First-principles data

When a (11-20) slab of Zr2Pd3NiAl2 (P3m1) (thickness t = 6.3 Å) is calculated with r2SCAN+rVV10, the density of states within about 0.2 eV of the Fermi energy is 0.828 states/eV per atom.
When a (001) slab of YGe (I4_1/amd) (thickness t = 5.3 Å) is calculated with MVS (remark: doubtful), the density of states within about 0.2 eV of the Fermi energy is 0.552 states/eV per atom.
We ran PBEsol on a (10-10) slab of Mg6RhBi2 (P-62m) (thickness t = 7.0 Å) and found that its density of states within about 0.2 eV of the Fermi energy is 0.332 states/eV per atom.
We ran PBEsol on a (110)-oriented film of Ta2S3 (thickness ~11 Å, Mo replacing the outermost Ta atoms) and found that its density of states within about 0.2 eV of the Fermi energy is 0.370 states/eV per atom, its spin polarisation of the electronic states near the Fermi level is 12.93 % and its largest on-site spin moment is 0.351 μ_B.
When TaNi2Ga (Fm-3m) is calculated with PBEsol, the density of states within about 0.2 eV of the Fermi energy is 0.548 states/eV per atom and the avg. Fermi velocity v_F is 3.641 10⁵ m/s.
When Co2PtNi2 (I4/mmm) is calculated with r2SCAN, the density of states within about 0.2 eV of the Fermi energy is 0.995 states/eV per atom, the spin polarisation of the electronic states near the Fermi level is -67.40 % and the largest on-site spin moment is 1.989 μ_B.
When Sc4Ir3Ag (R-3m) is calculated with HSE06, the density of states within about 0.2 eV of the Fermi energy is 0.450 states/eV per atom.
When a (11-20) slab of Hf4C2AsTe (P-6m2) (thickness t = 3.4 Å) is calculated with rev-vdW-DF2, the density of states within about 0.2 eV of the Fermi energy is 0.583 states/eV per atom.
We ran LDA on a (110) film of NbPd2 (about 9 Å thick, with Ta for the outermost Nb) and found that its density of states within about 0.2 eV of the Fermi energy is 0.781 states/eV per atom.
When Hf4RhPd (Cmmm) is calculated with r2SCAN+SOC, the density of states within about 0.2 eV of the Fermi energy is 0.597 states/eV per atom.
When the (11-20) surface of Ti2Ir3Sn2 (R3m) (8.8 Å film) is calculated with optB88-vdW, the density of states within about 0.2 eV of the Fermi energy is 0.534 states/eV per atom.
When Rh3Ni4 (I4/mmm) is calculated with LDA, the density of states within about 0.2 eV of the Fermi energy is 1.858 states/eV per atom, the spin polarisation of the electronic states near the Fermi level is -21.04 % and the largest on-site spin moment is 0.593 μ_B.